Simulation summary

Compound  Space group  Method  Remark  Energy relative to the I-42m ordering [meV per atom]
Cd1 In2 Se4  Aem2, orthorhombic  WC  doubtful: it includes the strain energy of another functional's geometry  10.73